{"formula": "Ir4ScMg", "sg": "No. 216", "case": "on the lattice of MgYIr4", "xc": "SCAN+rVV10", "mean density of states in a window of roughly ±0.2 eV centred on EF [states/eV per atom]": 0.894}
{"formula": "Al4Cu2Ir", "sg": "No. 65", "case": "at 1.5 GPa", "xc": "DFT (PBEsol)", "mean density of states in a window of roughly ±0.2 eV centred on EF [states/eV per atom]": 0.243}
{"formula": "Bi2SnCd", "sg": "No. 225", "xc": "N12-SX", "mean density of states in a window of roughly ±0.2 eV centred on EF [states/eV per atom]": 0.504, "mean Fermi velocity ⟨vF⟩ [10⁵ m/s]": 9.742}
{"formula": "NbHf4N4", "sg": "No. 87", "xc": "r2SCAN-L", "mean density of states in a window of roughly ±0.2 eV centred on EF [states/eV per atom]": 0.322}
{"formula": "ZnFeTi4", "sg": "No. 123", "xc": "hybrid DFT (HSE06)", "mean density of states in a window of roughly ±0.2 eV centred on EF [states/eV per atom]": 0.468}
{"formula": "MoV2S2Se4", "sg": "No. 156", "xc": "PBEsol+SOC", "mean density of states in a window of roughly ±0.2 eV centred on EF [states/eV per atom]": 0.301, "maximum local spin moment [μ_B]": 0.823, "magnitude of the largest atomic orbital magnetic moment [μ_B]": 0.017}
{"formula": "AuRh2", "sg": "No. 164", "xc": "DFT (r2SCAN)", "mean density of states in a window of roughly ±0.2 eV centred on EF [states/eV per atom]": 1.290, "mean Fermi velocity ⟨vF⟩ [10⁵ m/s]": 3.624, "Hill shear modulus [GPa]": 85.46, "VRH-averaged elastic modulus E [GPa]": 227.2, "single-crystal elastic constant C11 [GPa]": 373.7, "single-crystal elastic constant C12 [GPa]": 167.6}
{"formula": "Al4CuCo2", "sg": "No. 166", "xc": "DFT (PBEsol)", "mean density of states in a window of roughly ±0.2 eV centred on EF [states/eV per atom]": 0.349}
{"formula": "Zn2CuPdBa4", "sg": "No. 187", "xc": "optB88-vdW", "mean density of states in a window of roughly ±0.2 eV centred on EF [states/eV per atom]": 0.907}
{"formula": "B19 PdTi", "case": "-0.5% uniaxial strain along [001]", "xc": "DFT (PBEsol)", "mean density of states in a window of roughly ±0.2 eV centred on EF [states/eV per atom]": 1.193, "mean Fermi velocity ⟨vF⟩ [10⁵ m/s]": 2.959, "energy relative to the unstrained structure [meV atom⁻¹]": 0.279, "uniaxial stress σ (positive in tension) [GPa]": -0.921}
{"formula": "Li8Pd", "sg": "No. 139", "xc": "HSEsol", "mean density of states in a window of roughly ±0.2 eV centred on EF [states/eV per atom]": 0.314}
{"formula": "Fe2Nb2Sc2SiGe3", "sg": "No. 8", "case": "+1.5% biaxial strain in the (100) plane", "xc": "hybrid DFT (HSE06)", "mean density of states in a window of roughly ±0.2 eV centred on EF [states/eV per atom]": 0.438, "energy relative to the unstrained structure [meV atom⁻¹]": 6.076, "direction-averaged in-plane stress σip (positive for tension) [GPa]": 4.093}
{"formula": "AlPtSr2", "sg": "No. 160", "case": "+1.2% biaxial strain in the (0001) plane", "xc": "DFT (PBEsol)", "mean density of states in a window of roughly ±0.2 eV centred on EF [states/eV per atom]": 0.831, "mean Fermi velocity ⟨vF⟩ [10⁵ m/s]": 4.104, "energy relative to the unstrained structure [meV atom⁻¹]": 2.117, "direction-averaged in-plane stress σip (positive for tension) [GPa]": 0.817}
{"formula": "AlRu9", "sg": "No. 187", "case": "-1.5% biaxial strain in the (11-20) plane", "xc": "DFT (r2SCAN)", "mean density of states in a window of roughly ±0.2 eV centred on EF [states/eV per atom]": 0.740, "energy relative to the unstrained structure [meV atom⁻¹]": 12.54, "direction-averaged in-plane stress σip (positive for tension) [GPa]": -9.934}
{"formula": "Re3Se2Te4", "sg": "P-6m2", "xc": "DFT (LDA)", "mean density of states in a window of roughly ±0.2 eV centred on EF [states/eV per atom]": 1.078, "maximum local spin moment [μ_B]": 0.001}
{"formula": "3R-TaSe2", "sg": "R3m", "case": "at 8 GPa", "xc": "SCAN", "mean density of states in a window of roughly ±0.2 eV centred on EF [states/eV per atom]": 0.722, "mean Fermi velocity ⟨vF⟩ [10⁵ m/s]": 3.141}
{"formula": "In4Ti2Ca", "sg": "No. 139", "xc": "DFT (LDA)", "mean density of states in a window of roughly ±0.2 eV centred on EF [states/eV per atom]": 0.867}
{"formula": "KTlZn2Bi2", "sg": "P-3m1", "xc": "r2SCAN-L", "mean density of states in a window of roughly ±0.2 eV centred on EF [states/eV per atom]": 0.072}
{"formula": "TiFe4Si3", "sg": "No. 123", "xc": "TPSS", "mean density of states in a window of roughly ±0.2 eV centred on EF [states/eV per atom]": 0.218}
{"formula": "Cr3Au5", "sg": "Cmmm", "case": "at 2 GPa", "xc": "DFT (PBEsol)", "remark": "not the ground state", "mean density of states in a window of roughly ±0.2 eV centred on EF [states/eV per atom]": 0.821, "spin polarisation of the electronic states near the Fermi level [%]": 43.45, "maximum local spin moment [μ_B]": 3.647}
{"formula": "Ga2AgCuW4", "sg": "No. 6", "case": "+3% biaxial strain in the (001) plane", "xc": "optPBE-vdW", "mean density of states in a window of roughly ±0.2 eV centred on EF [states/eV per atom]": 0.426}
{"formula": "Cu2O (red copper oxide)", "sg": "No. 136", "xc": "DFT (PBEsol)", "mean density of states in a window of roughly ±0.2 eV centred on EF [states/eV per atom]": 0.136}
{"formula": "Rh2Ta", "sg": "No. 65", "case": "+1.5% biaxial strain in the (100) plane", "xc": "DFT (r2SCAN)", "mean density of states in a window of roughly ±0.2 eV centred on EF [states/eV per atom]": 0.484, "direction-averaged in-plane stress σip (positive for tension) [GPa]": 5.145}
{"formula": "Cu", "sg": "Fm-3m", "xc": "MS2", "mean density of states in a window of roughly ±0.2 eV centred on EF [states/eV per atom]": 0.299, "mean Fermi velocity ⟨vF⟩ [10⁵ m/s]": 10.90}